Simulation summary

At the r2SCAN on r2SCAN+rVV10 geometries level, the reaction Si-N + H2O → Si-OH + H-N of one molecule with one Si-N bond in Si40O40N18C10H14 model of amorphous SiOCN with 11 at.% hydrogen (one reaction site picked for a low-lying product, bond length 1.75 Å, first shell of the attacked Si: 2 O and 2 N, of the leaving N: 3 Si at 125° and 126° to the bond) (remark: the same calculation in r2SCAN+rVV10 missed its lab check on reaction energies; the glass is a bond-switching model) shows a reaction energy (from the free gas and the empty glass, negative if favourable) of -1.40 eV. At the r2SCAN+rVV10//rev-vdW-DF2 level, the reaction CCCCC* → CCC* + C2* on Si-terminated IrSi(011) (axes b < a < c) (remark: not checked against measurements) shows a reaction energy (each species adsorbed separately) of 0.56 eV.